DFT results

Calculations on missing O atom with 2 H atoms added, near the boundary of amorphous SiO2 on amorphous InGaZnO4 (z = 6.4 Å into amorphous InGaZnO4, with z = 0 at interface 1) with hybrid DFT (HSE06) (remark: one site in one model; a nearby site is lower; a lower state of another sort isn't counted; a lower structure may be missing; the passivant doesn't stay bonded at the defect; includes a wider rearrangement of the stack; an unsure charge correction; its depth differs with its charge; not checked against measurements) yield a passivation reaction energy (negative if exothermic) exchanging atoms with H2 molecules (Fermi level at mid-gap of amorphous InGaZnO4) of -4.14 eV.